Calculated properties

tetragonal BeF<sub>2</sub> (P4<sub>2</sub>/nmc, no. 137) / HSE / calculated E<sub>g</sub> 11.2 eV
monoclinic AlBa3GeLaO8 (P21) / HSE / calculated E<sub>g</sub> 5.7 eV
orthorhombic Ge<sub>11</sub>S<sub>8</sub>Se<sub>20</sub>Si<sub>3</sub> (P222, no. 16) / an optimally tuned hybrid with spin-orbit coupling / calculated E<sub>g</sub> 3.0 eV
hexagonal I<sub>2</sub>Pb (P6<sub>3</sub>/mmc, no. 194) / HSE06+D3 / calculated E<sub>g</sub> 2.4 eV; vs measured: I2Pb (P-3m1): band gap = 2.32 eV (298 K, direct)